First-principles data

| compound | system | functional | remark | result |
|---|---|---|---|---|
| amorphous Ta₂O₅ with 4.7 OH/nm² | reaction O-H* + Hf(NMe2)4 → O-Hf(NMe2)3* + HNMe2 (Hf(NMe2)4 = tetrakis(dimethylamido)hafnium) at a full inhibitor layer of ethanol (bound by EtOH + OH* → C2H5O* + H2O; 4.7 per nm²), less one molecule per cell,, 1.27 nm² periodic slab, gas held at 10 Pa | transition-state theory on HSE06-D3(BJ)//r²SCAN+rVV10 | not checked against measurements; an upper limit; one patch of a glass that a learned potential made; the slab has a lower form; with estimated vibrations | log10 of the reactive uptake coefficient at 250 °C 0.0 |
| monoclinic (P21/c) ZrO2 with Y on 12.5% of the cation sites, Ti on 6.25% of the cation sites and compensating vacancies on 3.12% of the O sites | stress-free, one quasi-random Zr26Y4Ti2O62 cell | HSE06 on r²SCAN+rVV10 geometries | not checked against measurements | calculated energy band gap (counting any defect levels) 4.6 eV |
| amorphous mixed oxide of indium, gallium and zinc in the atomic proportions 1:3:6 | O atom (bonded to 2 Ga and 2 Zn; 2.53 Å from the defect) at interstitial H (charge +1; as a hydroxyl; nearest metals Zn at 2.4 Å, Ga at 2.4 Å, Ga at 2.5 Å, Ga at 2.5 Å and Zn at 2.6 Å) | HSE06 on r²SCAN geometries | such values missed their lab check; a learned potential made the glass; includes a lasting rearrangement of the glass | ¹⁷O QCC (C_Q) 2.86 MHz |
| amorphous In-Ga-Zn oxide (In:Ga:Zn = 1:3:2) | Ga atom (neighbours O at 1.83, 1.84 and 1.89 Å; nearest metal Ga at 2.92 Å; 1.68 Å from the defect) with the most spin in its sphere at an O vacancy (charge +1; the missing O was bonded to 2 Ga and 1 Zn; nearest metals Ga at 1.7 Å, Ga at 1.7 Å, Zn at 2.6 Å, Ga at 3.3 Å and Zn at 3.5 Å) | LAK on r²SCAN geometries | a learned potential made the glass; this form is never the stable one in HSE06 | s-channel spin population in the atom's projector augmented-wave sphere 0.107 electrons; p component of the local spin magnetization in the PAW sphere 0.115 electrons; on-site d spin population (PAW sphere) 0.003 electrons |